{"compound": "initially bare amorphous InGaZnO4, then modified (added HCl: 7.7 per nm²)", "system": "recoil ejection of GaCl from the surface, kick along the outward normal to the group GaCl as a whole with ligands that it shared with its neighbours, which has 3 Ga-O, 1 Ga-Cl and 1 Cl-Zn bonds to the surface and whose Ga lies 4.11 Å below the highest atom, 1.16 nm² cell at 0 K, one trajectory after a recoil of 12.54 eV, the departing fragment being the kicked atoms with any ligands that hung on them, less any that have broken away", "method": "r2SCAN molecular dynamics", "remark": "may be off, as the trajectory didn't conserve energy well; a learned potential made the glass", "E_kin,n of the outgoing fragment at 11.8 fs [eV]": 10.53, "E_kin,n of the outgoing fragment at 23.8 fs [eV]": 8.41, "E_kin,n of the outgoing fragment at 37.3 fs [eV]": 6.85, "E_kin,n of the outgoing fragment at 50.8 fs [eV]": 5.46, "E_kin,n of the outgoing fragment at 68.8 fs [eV]": 4.25, "E_kin,n of the outgoing fragment at 87.68 fs [eV]": 2.90}
{"compound": "fluorinated α-Al2O3(1-102), with 8.2 terminal F and 8.2 bridging F per nm²", "system": "recoil ejection of AlF from the surface, kick along the outward normal to the group AlF as a whole with ligands that it shared with its neighbours, which has 5 Al-O and 2 F-Al bonds to the surface and whose Al lies 3.19 Å below the highest atom, 1.22 nm² cell at 0 K, one trajectory after a recoil of 21.16 eV, the departing fragment being the kicked atoms with any ligands that hung on them, less any that have broken away", "method": "r2SCAN molecular dynamics", "E_kin,n of the outgoing fragment at 59.94 fs [eV]": 4.13, "E_kin,n of the outgoing fragment at 72.04 fs [eV]": 2.97, "E_kin,n of the outgoing fragment at 87.09 fs [eV]": 2.47, "E_kin,n of the outgoing fragment at 105.87 fs [eV]": 1.47, "E_kin,n of the outgoing fragment at 122.83 fs [eV]": 2.03, "E_kin,n of the outgoing fragment at 140.15 fs [eV]": 1.14}
{"compound": "reconstructed bare monoclinic HfO₂(001) with O then replaced by 2 F at 8.5 per nm²", "system": "recoil ejection of HfF5 from the surface, outward-normal kick to the whole HfF₅ group incl. shared ligands, 1 Hf-O, 1 Hf-F and 5 F-Hf bonds to the surface, Hf 1.57 Å below the highest atom, 1.06 nm² cell, 0 K, one trajectory, 9.425 eV recoil, departing fragment = kicked atoms plus ligands that stayed on them, minus any that broke away", "method": "r2SCAN molecular dynamics", "remark": "may be off, as the trajectory didn't conserve energy well", "E_kin,n of the outgoing fragment at 328.64 fs [eV]": 0.69, "E_kin,n of the outgoing fragment at 367.64 fs [eV]": 0.66}
{"compound": "α-cristobalite SiO₂(101) bearing 4.9 F per nm², subsequently dosed with 4.9 HF per nm²", "system": "recoil ejection of H from the surface, kick along the outward normal to the H atom and not to its ligands, which has 1 H-F bond to the surface or its ligands and lies 1.16 Å below the highest atom, 1.63 nm² cell at 0 K, one trajectory after a recoil of 7.445 eV, the departing fragment being the kicked atoms with any ligands that hung on them, less any that have broken away", "method": "r2SCAN molecular dynamics", "E_kin,n of the outgoing fragment at 28.71 fs [eV]": 0.30}
{"compound": "Mo(110), with half a layer of O in threefold hollows (2×1), then modified (added F: 7.2 per nm²)", "system": "recoil ejection of MoO from the surface, kick along the outward normal to the group MoO as a whole with ligands that it shared with its neighbours, which has 10 Mo-Mo, 1 Mo-F, 1 Mo-O and 2 O-Mo bonds to the surface and whose Mo lies 1.42 Å below the highest atom, 1.12 nm² cell at 0 K, one trajectory after a recoil of 15.35 eV, the departing fragment being the kicked atoms with any ligands that hung on them, less any that have broken away", "method": "r2SCAN molecular dynamics", "E_kin,n of the outgoing fragment at 106.93 fs [eV]": 2.25, "E_kin,n of the outgoing fragment at 135.6 fs [eV]": 1.45, "E_kin,n of the outgoing fragment at 167.26 fs [eV]": 1.31, "E_kin,n of the outgoing fragment at 206.31 fs [eV]": 0.86}
{"compound": "monolayer of MoS2, then modified (S replaced by 2 O: 2.9 per nm²)", "system": "recoil ejection of MoO from the surface, 9.188 eV recoil of MoO as a whole along the outward surface normal, 1 Mo-S and 3 Mo-O bonds to the surface, Mo 1.53 Å below the highest atom, 1.40 nm² cell, 0 K, single trajectory, departing fragment = kicked atoms plus any ligands still attached, minus any atoms that broke away", "method": "r2SCAN molecular dynamics", "E_kin,n of the outgoing fragment at 14.53 fs [eV]": 7.50, "E_kin,n of the outgoing fragment at 29.45 fs [eV]": 5.68, "E_kin,n of the outgoing fragment at 46.9 fs [eV]": 3.82, "E_kin,n of the outgoing fragment at 67.9 fs [eV]": 2.84, "E_kin,n of the outgoing fragment at 91.9 fs [eV]": 2.29, "E_kin,n of the outgoing fragment at 118.9 fs [eV]": 1.73}
{"compound": "Si(111), with one H on each top Si atom, then modified (H replaced by Br: 5.2 per nm²)", "system": "recoil ejection of SiBr from the surface, kick along the outward normal to the group SiBr as a whole, which has 3 Si-Si bonds to the surface and whose Si lies 2.23 Å below the highest atom, 1.15 nm² cell at 0 K, one trajectory after a recoil of 16.42 eV, the departing fragment being the kicked atoms with any ligands that hung on them, less any that have broken away", "method": "r2SCAN molecular dynamics", "E_kin,n of the outgoing fragment at 9.63 fs [eV]": 15.55, "E_kin,n of the outgoing fragment at 19.78 fs [eV]": 13.46, "E_kin,n of the outgoing fragment at 30.3 fs [eV]": 11.27, "E_kin,n of the outgoing fragment at 41.35 fs [eV]": 9.74, "E_kin,n of the outgoing fragment at 54.94 fs [eV]": 8.55, "E_kin,n of the outgoing fragment at 67.28 fs [eV]": 7.61}